SrCO3 (C2/c), (11-1) surface by DFT (r2SCAN) (remark: perhaps lowered by a distortion) → surface energy 0.11 J/m²
(110)-oriented cubic Al22NaAs13Te14 surface (F-43m) by DFT (r2SCAN) (remark: may be polar) → surface energy 0.55 J/m²